Simulation summary

We ran r2SCAN on S$_\text{N}$-Cd$_\text{Ga}$ in gallium nitride (GaN) (charge 0, Cs symmetry) and found that its average distance between the defect S atom and 3 neighboring Ga atoms is 2.220 angstrom and its total spin magnetic moment is 0 Bohr magnetons.